Calculated properties

Within r²SCAN, an O atom (neighbours Zn at 1.87 Å (which has 4 O), In at 2.08 Å (5 O), In at 2.16 Å (6 O), Zn at 2.32 Å (4 O); 2.36 Å from the defect) at an O vacancy holding two H (charge +1; as two H on metals; the missing O was bonded to 2 In, 1 Ga and 1 Zn; nearest metals Ga at 2.1 Å, In at 2.2 Å, Zn at 2.3 Å, In at 2.5 Å and Zn at 3.2 Å) in InGaZnO₄ in the amorphous phase (remark: a learned potential made the glass; the structure isn't a minimum in HSE06; this form is never the stable one in HSE06) is found to have an atomic s spin population ρs in the PAW sphere of 0.006 electrons and a p contribution to the atom's net spin in its projector augmented-wave (PAW) sphere of 0.159 electrons. A Ga atom (neighbours O at 1.82, 1.85, 1.86 and 1.91 Å; nearest metal Ga at 3.01 Å; 4.0 Å from the defect) at an O vacancy holding one H (charge 0; as H on metal; the missing O was bonded to 3 Ga; nearest metals Ga at 1.8 Å, Ga at 2.0 Å, Ga at 2.6 Å, Ga at 2.7 Å and Ga at 3.0 Å) in Ga₂O₃ in the amorphous phase was studied in LAK on r²SCAN geometries (remark: a learned potential made the glass; it may ionize in a larger cell; this form is never the stable one in HSE06), where its atomic s spin population ρs in the PAW sphere equals 0.005 electrons, its p contribution to the atom's net spin in its projector augmented-wave (PAW) sphere equals -0.001 electrons and its nd↑ − nd↓ in the atom's PAW sphere equals 0.000 electrons. Within LAK on r²SCAN geometries, an H atom (no metal; nearest O at 2.62 and 2.70 Å; H at 0.746 Å) at an O vacancy holding two H (charge +1; as H2; the missing O was bonded to 3 Ga; nearest metals Ga at 1.7 Å, Ga at 2.6 Å, Ga at 2.8 Å, Ga at 2.9 Å and Ga at 3.4 Å) in amorphous Ga-Zn oxide (Ga:Zn = 5:1) (remark: a learned potential made the glass; this form is never the stable one in HSE06) is found to have an atomic s spin population ρs in the PAW sphere of 0.004 electrons. An O atom (neighbours Zn at 1.99 Å (which has 4 O), Ga at 2.00 Å (4 O), Zn at 2.09 Å (4 O), In at 2.17 Å (4 O); 2.26 Å from the defect) at an O vacancy (charge +1; the missing O was bonded to 2 In and 1 Ga; nearest metals Ga at 1.8 Å, In at 2.2 Å, In at 2.2 Å, Ga at 3.3 Å and Ga at 3.5 Å) in a-In–Ga–Zn–O with cation ratio In:Ga:Zn = 1:1:2 was studied in r²SCAN (remark: a learned potential made the glass; it may ionize in a larger cell; this form is never the stable one in HSE06), where its atomic s spin population ρs in the PAW sphere equals 0.009 electrons and its p contribution to the atom's net spin in its projector augmented-wave (PAW) sphere equals 0.047 electrons. Within HSE06 on r²SCAN geometries, a Ga atom (neighbours O at 1.86, 1.88 and 1.89 Å; nearest metal Zn at 2.90 Å; 4.66 Å from the defect) with the most spin in its sphere at an O vacancy holding one H (charge 0; as H on metal; the missing O was bonded to 1 In and 3 Ga; nearest metals Ga at 1.8 Å, Ga at 2.0 Å, Ga at 2.4 Å, In at 2.5 Å and Ga at 3.3 Å) in a-In–Ga–Zn–O with cation ratio In:Ga:Zn = 1:4:1 (remark: a learned potential made the glass; this form is never the stable one in HSE06) is found to have an atomic s spin population ρs in the PAW sphere of 0.127 electrons, a p contribution to the atom's net spin in its projector augmented-wave (PAW) sphere of 0.118 electrons and a nd↑ − nd↓ in the atom's PAW sphere of 0.008 electrons.